{"formula": "Cu3 Ni1(111) surface", "sg": "Pm-3m, no. 221", "xc": "r2SCAN", "r2SCAN energy change on adsorption of H2S without dissociation [eV]": -0.81}
{"formula": "breithauptite (nickel antimonide)", "case": "(20-21) facet", "xc": "r2SCAN", "r2SCAN energy change on adsorption of H2S without dissociation [eV]": -0.43}